Calculated properties

r2SCAN meta-GGA gives the (101) surface of W3Mo (Immm) (ending in half a plane of Mo over W) a mean in-plane tensile surface stress of 3.7 N/m.

r2SCAN+rVV10 gives the (011) surface of Ga2SnSe4 (Cccm) (ending in 2 Se over Ga) a mean in-plane tensile surface stress of 0.4 N/m.

r2SCAN meta-GGA predicts that a (111) slab of LiCo<sub>2</sub>Ge (Fm-3m) (top layer half a layer of Li, then Co) has a mean in-plane tensile surface stress of -1.7 N/m.

r2SCAN meta-GGA gives the (001) surface of Cu5V2O10 (P21/c) (ending in Cu over 2 O, CuO and CuVO) a mean in-plane tensile surface stress of 0.2 N/m.

r2SCAN+rVV10 predicts that the (100) surface of Ag2SiTe3 (P21/c) (ending in AgTe over Ag) has a mean in-plane tensile surface stress of -0.1 N/m.

r2SCAN meta-GGA predicts that a (001) slab of Sc<sub>2</sub>V<sub>3</sub>Si<sub>4</sub> (P4<sub>1</sub>2<sub>1</sub>2) (top layer half a layer of V, then Sc) has a mean in-plane tensile surface stress of 1.0 N/m.

r2SCAN meta-GGA predicts that a (100) slab of TbIrSi (Pnma) (top layer half a layer of Tb, then Ir, Si, Si, Ir, 2 Tb and Ir) has a mean in-plane tensile surface stress of 2.4 N/m.

r2SCAN+rVV10 predicts that a (010) slab of C<sub>5</sub>H<sub>6</sub>O<sub>6</sub>U (P2<sub>1</sub>/c) (top layer H, then H, H, HC (out of H<sub>3</sub>C), O, O (out of CO), half a layer of C, half a layer of C, half a layer of C, C (out of CO), 2 H (out of H<sub>3</sub>C), 2 O and O) has a mean in-plane tensile surface stress of 0.3 N/m.

r2SCAN+rVV10 predicts that a (10-17) slab of GeSbTe<sub>3</sub> (R-3) (top layer half a layer of Te, then Te (out of SbTe), Ge, Sb (out of SbTe), Te, half a layer of Te and Te) has a mean in-plane tensile surface stress of 0.2 N/m.

r2SCAN meta-GGA gives a (110) slab of NbO-type tungsten mononitride (top layer half a layer of W<sub>2</sub>N<sub>2</sub>, then WN) a mean in-plane tensile surface stress of 1.6 N/m.

r2SCAN meta-GGA predicts that a (001) slab of Tm<sub>3</sub>Ir (Pnma) (top layer 2 Tm, then Tm) has a mean in-plane tensile surface stress of 1.8 N/m.

r2SCAN meta-GGA gives a (0001) slab of Li<sub>5</sub>In<sub>4</sub> (P-3m1) (top layer Li, then In) a mean in-plane tensile surface stress of 0.3 N/m.